Crystal  Space group  Case  Functional  Static permittivity entered in the AMSET transport calculation  Effective energy of the polar optical phonons [meV]
ordered In$_{0.5}$Ga$_{0.5}$Te$_{0.5}$Se$_{0.5}$  R3m  temperature: 600, bands: hse06, carriers: electrons, doping: 19  phonons at Γ and the response to a field (r2SCAN+rVV10)  10.1  25
Cu2SiTe3  Cmc21  temperature: 900, bands: hse06, carriers: holes, doping: 19  phonons at Γ and the response to a field (r2SCAN)  13.7  30